With OFR2, we obtain for a neutral vacant Ta site in tetragonal SrTaIr (space group P4/nmm) (24-atom cell) an electronic density of states near the Fermi level (within about 0.4 eV) of 0.802 states/eV per atom.

Calculations on Pd2AuBi4 (space group R-3m) with DFT-PBEsol yield a bulk modulus B_0 of 90 GPa.

With DFT (r2SCAN), we obtain for tetragonal Ni7Ge2Si (space group I4/mmm) an electronic density of states near the Fermi level (within about 0.2 eV) of 0.438 states/eV per atom.

As measured, undoped Ca2SnO4 (Pbam) has a band gap of 5.05 eV. Calculations on Mg replacing Ca in orthorhombic calcium orthostannate (Ca2SnO4) (space group Pbam) (1 in 8) with DD-RSH-CAM yield a calculated widest DOS gap near the Fermi level E_F of 5.944 eV and a calculated HOMO-LUMO energy gap ΔE_HL of 5.944 eV.

Calculations on the (100) surface of GaAl4AsSb4 (space group Imm2) (8.6 Å film) with vdW-DF3-opt2 (remark: doubtful: it includes the strain energy of another functional's geometry) yield an E_surf of 0.68 J m⁻².

Calculations on Ga replacing Zn (14-fold site) in tetragonal Rh3NiZn4 (space group P4/mmm) (12.5% Ga) with DFT-PBEsol yield an electronic density of states near the Fermi level (within about 0.4 eV) of 0.580 states/eV per atom.

With DFT-PBEsol, we obtain for ScRh2Si (space group I4/mmm) a volume per atom of 14.1 Å³/atom.

With hybrid DFT (HSE06), we obtain for a neutral Al-on-Co antisite in YCoAl5 (space group P4/mmm) (28-atom cell) an electronic density of states near the Fermi level (within about 0.4 eV) of 0.260 states/eV per atom.

Calculations on Cd replacing Mg in tetragonal MgY4Ga3 (space group P4/mmm) (1 in 4) with hybrid DFT (HSE06) yield an electronic density of states near the Fermi level (within about 0.4 eV) of 0.418 states/eV per atom.

With DFT (r2SCAN), we obtain for the monoclinic Pt2AuAg8(1 0 0) surface (space group C2/m) (7.0 Å film) an E_surf of 1.56 J m⁻².

With hybrid DFT (HSE06), we obtain for a neutral vacant Pt site in hexagonal La3Pt2NiZn3 (space group P-62m) (27-atom cell, from the pure elements) (remark: doubtful: it includes the strain energy of another functional's geometry) a formation enthalpy of 2.35 eV.

With hybrid DFT (HSE06), we obtain for tetragonal SnCd2HgS4 (space group I-4) a volume per atom of 27.6 Å³/atom.

With evGW0@r2SCAN, we obtain for Ga2AlPSb2 (space group I-4m2) a calculated widest DOS gap near the Fermi level E_F of 1.014 eV and a calculated HOMO-LUMO energy gap ΔE_HL of 1.014 eV.

With DFT (r2SCAN), we obtain for Al2TeSe4 (space group I4/m) a formation energy per atom of -0.73 eV atom⁻¹.

With DFT-PBEsol, we obtain for the orthorhombic MgPb4S4Se(1 0 0) surface (space group Imm2) (4.1 Å film) an E_surf of 0.31 J m⁻².

Calculations on the (100) surface of MgAg2GeS4 (space group I-4) (11.3 Å film) with DFT (LDA) yield an EA of 5.03 eV.

With PET-OMAD-S (machine-learned potential), we obtain for monoclinic Ta2S3 (space group P21/m) a G_VRH of 51.45 GPa, an E_Hill of 132.9 GPa, a Voigt-Reuss-Hill Poisson ratio ν_VRH of 0.292, a polycrystalline longitudinal elastic wave velocity v_l of 4.436 km/s, a speed of sound (shear waves, polycrystal) of 2.406 km/s and a Debye temperature Θ_D from the average sound velocity of 310.1 K.

With rev-vdW-DF2, we obtain for rhombohedral TaIr3 (space group R-3m) an electronic density of states near the Fermi level (within about 0.4 eV) of 0.409 states/eV per atom.

Calculations on a neutral Se-on-S antisite (site 1 of 2) in Cd3SSeTe (space group Pm) (24-atom cell) with r2SCAN+rVV10 yield a calculated widest DOS gap near the Fermi level E_F of 0.808 eV and a calculated HOMO-LUMO energy gap ΔE_HL of 0.808 eV.

With hybrid DFT (HSE06), we obtain for Ta replacing Zn in chalcopyrite zinc tin arsenide (space group I-42d) (10% Ta) a total spin moment m_s of the cell of 1 μB and a largest local magnetic moment (spin contribution) of 0.554 μB.

Calculations on a neutral Zr vacancy in Zr4AuGa (space group P4/mcc) (24-atom cell, from the pure elements) with hybrid DFT (HSE06) (remark: doubtful: it includes the strain energy of another functional's geometry) yield a formation enthalpy of 2.92 eV.

With r2SCAN+rVV10, we obtain for a neutral vacant Cl site in rhombohedral Li2TlBiCl6 (space group R-3) (30-atom cell, from the pure elements) (remark: doubtful: it includes the strain energy of another functional's geometry) a formation enthalpy of 3.12 eV.

Calculations on the (100) surface of Si2CGe (space group Fmm2) (12.2 Å film) with hybrid DFT (HSE06) (remark: doubtful: it includes the strain energy of another functional's geometry) yield an E_surf of 1.08 J m⁻².

With TASK, we obtain for the tetragonal NaAuC2(1 1 0) surface (space group P4/mmm) (10.5 Å film) an EA of 3.03 eV.